First-principles data

## CuBi3O6(110) slab (space group P2/m), 12.6 Å film
DFT (r2SCAN) results
surface energy γ: 0.41 J/m2

## TiMoNi2Al4 (space group Pmm2), V_Mo^× defect, 32-atom cell, from the pure elements
DFT (r2SCAN) results
E_f: 1.44 eV

## NbFeGe(001) slab (space group Pnma), 10.5 Å film
vdW-DF results
remark: doubtful: it includes the strain energy of another functional's geometry
surface energy γ: 1.70 J/m2

## Ir4Rh (space group I4/m)
DFT-PBEsol results
calculated Eg: 0.00 eV